First-principles data

crystal  symmetry  system  method  remark  result
Ag2ZnSiSeTe3  Cm  -  LDA  doubtful: the gap is so narrow that the bands may be crossed or inverted  calculated band gap 0.09 eV
Al2Ga2N3As  P3m1, No. 156  uniaxial strain ∥ [0001]: -3.6%, transverse dimensions constant  LAK  -  density of states within about 0.2 eV of the Fermi level 0.055 states/eV per atom
C3H6CrN2O6  P2_1/m, No. 11  -  HSE06  -  calculated band gap 2.85 eV
ordered Pb2Cu2Te0.5S0.5Se2  P-1, No. 2  (100) plane strained biaxially by +1.2%  HSE06  -  calculated smallest direct gap 0.805 eV
ordered TiIn0.5Al0.5  P4/mmm, No. 123  -  r²SCAN+SOC  -  density of states within about 0.2 eV of the Fermi level 0.745 states/eV per atom; mean Fermi velocity 3.388 10⁵ m/s
PbBi2Te2Se2  P2/m  -1.5% uniaxial strain along [100]  GFN1-xTB (tight binding)  -  energy relative to the unstrained cell 0.707 meV/atom; uniaxial stress, positive in tension -0.555 GPa
Mg6TeSe5  C2/m, No. 12  -  PET-OMat-S (machine-learned potential)  without LO-TO splitting  highest zone-center phonon frequency 318 cm⁻¹
La4Au3Ga  Pmm2  -  r²SCAN+SOC  -  formation energy -0.84 eV per atom